Simulation summary

Crystal, Space group, Method, Remark, Result
V2MgO2F6, No. 5, r2SCAN+U, -, mean spins with what they induce (V) 1 μB
Y2CoAgC, P4/mmm, r2SCAN, "With all its spins parallel, the crystal lies 36 meV per spin above this order in r2SCAN, which is far less than in the model. So its spins don't follow the model, and none of these values can be relied on", mean spins with what they induce (Co) 0.58 μB